DFT results

Task: estimate the r²SCAN on HSE06 geometries result for a Mo interstitial defect in gallium mononitride (GaN) (charge +1, spin 1/2, about C3v symmetry, nucleus: Ga with 4 N at 1.92 to 1.95 Å, 4.13 Å from the atom with the most spin, mean of 3 alike).
Answer: quadrupole coupling eQVzz/h of ⁶⁹Ga 4.77 MHz and net spin on the atom (in its Voronoi cell) 0.001 electrons

Q: What does r²SCAN on HSE06 geometries give for a Pd-for-Ga substitution in β-gallium sesquioxide [C2/m] (charge -1, spin 1, on the Ga site with 6 O at a mean 2.00 Å, about Cs symmetry, nucleus: Ga with 6 O at 1.95 to 2.10 Å, 3.1 Å from the atom with the most spin, mean of 2 alike)?
A: The quadrupole coupling eQVzz/h of ⁶⁹Ga is 13.3 MHz and the net spin on the atom (in its Voronoi cell) is -0.002 electrons.